Cr8Ru5, thin (10-11)-oriented layer, about 8 Å thick by PBEsol => WF 4.5 eV
Hg2Zn8S2Te5Se3 [C2] by HSE06 (remark: doubtful: it includes the strain energy of another functional's geometry) => mixing energy relative to HgZn4SSe4 and HgZn4STe4 in the I-4m2 structure 12.50 meV/atom
Cu2ZnGeTe4 [I-42m], Sn substituting for Ge, 1 in 4 by r2SCAN => lattice constant a 6.056 Å, lattice constant c 12.04 Å, average of the 4 shortest interatomic distances from the doping site 2.787 Å, volume change per atom 1.359 %
trigonal Fe5Si(10-10) slab [P-3m1], 6.8 Å film by EV93 => magnetic moment 2.0 μB/atom
trigonal HfTiBr6 [P-31m], neutral Hf interstitial (Hf_i), 24-atom cell, from the pure elements by MACE-MPA-0 (machine-learned potential) (remark: doubtful: it includes the strain energy of another functional's geometry) => formation energy 1.9 eV
rhombohedral InGa3S4 [R3m], neutral vacant In site (VIn), 32-atom cell by TASK (remark: doubtful: the moment doesn't fit the electron count, so bands are partly filled on this k-mesh) => net spin magnetization integrated over the cell 0.778 Bohr magnetons, maximum site-projected spin moment 0.165 Bohr magnetons
tetragonal Sr2TaNbN2O4 [I4] by MS-B86bl => effective mass of electrons 0.57 m0
tetragonal LiSrBi [P4/nmm], Cd at the Li position (CdLi), 1 in 8 by rev-vdW-DF2 => calculated energy gap between occupied and unoccupied states 0.000 eV
hexagonal Y3NiIn5 [P-62m] by PBEsol => lowest ω_opt(Γ) (< 0 if imaginary) 80.96 cm-1
rhombohedral Ir3Zn2 [R-3m] by HSE06 (remark: doubtful: it includes the strain energy of another functional's geometry) => formation enthalpy -0.2 eV atom⁻¹
YCuSi [P63/mmc], Zn substituting for Si, 1 in 8 by PBEsol => energy of substitution 1.4 eV
Cd7S4Se2Te [R3m] by PBEsol => calculated energy gap between occupied and unoccupied states 0.000 eV